Computed values

An O atom (bonded to 1 In, 1 Ga and 2 Zn at 1.91 to 2.12 Å) in a-InGaZnO (In:Ga:Zn = 1:1:2) (quenched sample no. 3, free of defects) was studied in r²SCAN with semicore states (remark: such values missed their lab check; a learned potential made the glass), where its C_Q(¹⁷O) equals 2.24 MHz.
An O atom (bonded to 1 In, 1 Ga and 1 Zn; 2.76 Å from the defect) at interstitial H (charge -1; as a hydroxyl; nearest metals Zn at 2.5 Å, Ga at 2.5 Å, In at 2.6 Å, In at 2.7 Å and Zn at 3.0 Å) in amorphous InGaZnO4 of low density (5.24 g/cm³) was studied in HSE06 on r²SCAN geometries (remark: such values missed their lab check; a learned potential made the glass; metals trap two of the electrons, and in HSE06 such forms are almost never as stable as charge +1; includes a lasting rearrangement of the glass; the sign means little, as η is near 1), where its C_Q(¹⁷O) equals -6.22 MHz.
Within HSE06 on r²SCAN geometries, an O atom (bonded to 3 Ga; 2.71 Å from the defect) at interstitial H (charge -1; as a hydroxyl; nearest metals Ga at 2.3 Å, Ga at 2.5 Å, Ga at 2.6 Å, Ga at 2.9 Å and Ga at 3.2 Å) in amorphous Ga$_2$O$_3$ (remark: such values missed their lab check; a learned potential made the glass; metals trap two of the electrons, and in HSE06 such forms are almost never as stable as charge +1; includes a lasting rearrangement of the glass) is found to have a C_Q(¹⁷O) of 5.94 MHz.
Within r2SCAN, an O atom (bonded to 3 In and 1 Zn; 3.02 Å from the defect) at an O vacancy (charge +2; the missing O was bonded to 2 In and 2 Ga; nearest metals In at 2.2 Å, In at 2.5 Å, Ga at 2.5 Å, Ga at 2.6 Å and In at 3.0 Å) in a-InGaZnO (In:Ga:Zn = 2:1:1) (remark: such values missed their lab check; a learned potential made the glass; includes a lasting rearrangement of the glass) is found to have a C_Q(¹⁷O) of -2.47 MHz and an EFG asymmetry parameter η of 0.18.